| Formula | System | Functional | Remark | Transition level above valence band of 4H-SiC (+2/+1) [eV] |
|---|---|---|---|---|
| near-interfacial Si-site C in the SiO2/4H-SiC(1-100) system | in 4H-SiC at 0.3 Å from interface 2, a (3C, 1O)-coordinated site | HISS | one site in one model; a metastable level in HSE06; includes a wider rearrangement of the stack; the same calculation in HSE06 missed its lab check | 1.23 |